crystal & symmetry & case & method & reaction energy for H$_2$ release in the random phase approximation [eV per molecule] \\
\hline
LaYH$_4$ & I4$_1$/amd & reaction: release_H2 & the RPA on a reaction (on r2SCAN's orbitals) & 1.89 \\
Sr$_5$CaRu$_3$H$_{18}$ & I$\bar{4}$m2 & - & the RPA on a reaction (on r2SCAN's orbitals) & 1.86 \\
RbK3Na2Al2H12 & P4/nmm & - & the RPA on a reaction (on r2SCAN's orbitals) & 1.11 \\